Formula & Space group & System & Functional & Remark & Result \\
\hline
the reactant complex of the gas-phase protolysis Ta(NH2)3Cl2 + NH3 → Ta(NH2)4Cl + HCl & - & singlet & r²SCAN-D4//ωB97X-D3(BJ) & not checked against measurements & ΔH_298 with respect to the isolated reactants -78.0 kJ/mol \\
rutile GeO2 & P42/mnm & Si on Ge's site next to a vacancy of O, charge +1, spin 1/2, about C2v symmetry, nucleus: Ge with 5 O at 1.83 to 1.90 Å, with the most spin, mean of 2 alike & DD-PBE0 on HSE06 geometries & this charge is never the stable one; the isotropic part lacks core polarization & ⁷³Ge Fermi contact hyperfine interaction -212 MHz; uniaxial part (A∥ − A$_{iso}$)/2 of the Ge-73 hyperfine tensor -7.14 MHz \\
the aqueous cleavage of the Si-N bond of SiF3-NHSi(CH3)3 (a cluster model of SiCN) by OH⁻ & - & 3 further explicit waters, etchant at 1 mol/L, associative path & ωB97M-V/SMD//B3LYP-D4 & this method missed its lab check; in ωB97M-V/SMD it lies below a neighboring minimum, so is no barrier from that side & G$_{rel}$ of the 3rd TS (H transfer, T = 25 °C, zero at separated reactants) -22.9 kJ/mol \\
silyl-transfer reaction MoI$_{4}$ + SiH$_{2}$Cl$_{2}$ → Mo(SiHCl$_{2}$)I$_{3}$ + HI in the gas phase & - & - & transition-state theory with Eckart tunneling on r²SCAN-D4//ωB97X-D3(BJ) (ωB97X-V for some structures) & not checked against measurements & log10 rate constant (cm3 molecule-1 s-1, 100 °C, high-P limit) -29.1; log10 rate constant (cm3 molecule-1 s-1, 200 °C, high-P limit) -26.0; log10 rate constant (cm3 molecule-1 s-1, 300 °C, high-P limit) -23.9; log10 rate constant (cm3 molecule-1 s-1, 400 °C, high-P limit) -22.4 \\